Calculated properties

According to TM, WN (space group I41md) has a density of states within about 0.4 eV of the Fermi level of 0.409 states/eV per atom. At the GGA-PBEsol level, monoclinic BiSe<sub>6</sub>Sn<sub>5</sub>(010) surface (space group C2/m, no. 12) (6.2 Å film) shows a surface energy of 0.47 J/m². According to r2SCAN+D3(BJ), a neutral tellurium-on-sulfur antisite (site 6 of 7) in trigonal Mo<sub>2</sub>S<sub>7</sub>TeTi<sub>2</sub> (space group P3m1, no. 156) (36-atom cell) (remark: doubtful) has a net spin moment of the cell of 2.476 μB. According to MS-PBEl, orthorhombic Pd<sub>5</sub>V(010) surface (space group Cmmm, no. 65) (22.8 Å film) (remark: doubtful: it includes the strain energy of another functional's geometry) has a surface energy of 1.42 J/m².